{"formula": "SiH₃SiH₂SiH₂ on Si-terminated NbSi₂(10-12) with 5.2 I atoms per nm² preadsorbed", "case": "supercell area of 1.53 nm²", "xc": "r2SCAN+rVV10//rev-vdW-DF2", "remark": "the same calculation in rev-vdW-DF2 missed its lab check on clean surfaces; the layer rearranges into a higher form than its reference, and a lower one may exist", "formation energy (against SiH4(g) and H2(g)) [eV]": -0.73}
{"formula": "interstitial O near the interface of amorphous HfO2 on amorphous InGaZnO4", "case": "0.7 Å into the amorphous InGaZnO4 from interface 1, bonded to 1 In + 1 O at charge +1, bonded to 1 Ga + 1 In + 1 Zn at charge -2, Fermi level at the VBM of amorphous InGaZnO4, against O2 molecules", "xc": "HSE06 hybrid DFT", "remark": "one site in one model; includes a wider rearrangement of the stack; the defect moves or rebonds away from this site; not converged with the cell's size; its depth differs with its charge; not checked against measurements", "formation energy (charge -2) [eV]": 5.57}
{"formula": "NH2 adsorbed on Mo(321) precovered with 7.2 Br per nm²", "case": "1.11 nm² cell", "xc": "optB88-vdW//rev-vdW-DF2", "remark": "the same calculation in rev-vdW-DF2 missed its lab check on clean surfaces", "formation energy (against NH3(g) and H2(g)) [eV]": -1.22, "change in adsorption energy from the clean surface (positive if weaker) [eV]": 0.52}
{"formula": "S_O near the a-Al₂O₃/monolayer MoS₂ interface", "case": "3.6 Å into the amorphous Al2O3 from interface 1, at a site bonded to 3 Al, Fermi level at the VBM of monolayer MoS2, against orthorhombic S8 and O2 molecules", "xc": "r2SCAN+rVV10", "remark": "one site in one model; includes a wider rearrangement of the stack; not converged with the cell's size; not checked against measurements", "formation energy (charge +2) [eV]": 3.24}